Calculated properties

| Crystal | Symmetry | Method | Result |
|---|---|---|---|
| PdSe5 | P-1 | r2SCAN+rVV10 | net magnetization 0.00 μB per atom |
| Cs2NaRhI6 | Fm-3m | r2SCAN+rVV10 | calculated band gap 0.83 eV |
| ThHfO4 | I41/a | HSE06 | calculated band gap 6.55 eV |
| NiBe7B | R3m | r2SCAN | bulk modulus K 139 GPa |
| Fr3Ra2SbBr4 | R-3m | the RPA on the volume (on PBEsol's orbitals) | volume in the random-phase approximation 47.80 Å³ per atom |
| colquiriite-type LiSrGaF6 | - | PBE | net magnetization 0.00 μB per atom |
| Ti8O11 | C2/m | r2SCAN+U | calculated band gap 0.22 eV |
| K2Ni(CO3)2 | R-3m | r2SCAN+rVV10 | E_f -1.70 eV atom⁻¹ |